Computed values

| Crystal | Case | Method | Remark | Enthalpy at 298 K with respect to the infinitely separated reactants [kJ/mol] |
|---|---|---|---|---|
| reactant complex of the gas-phase ligand exchange Nb(N(CH3)2)5 + AlH3 → NbH(N(CH3)2)4 + AlH2(N(CH3)2) | spin singlet | r²SCAN-D4//ωB97X-D3(BJ) | not checked against measurements | -115.9 |
| reactant complex of the gas-phase protolysis WH2Cp2 + HCOOH → WH2(HCOO)Cp + CpH | spin singlet | ωB97M-V//ωB97X-D3(BJ) | not checked against measurements | -40.8 |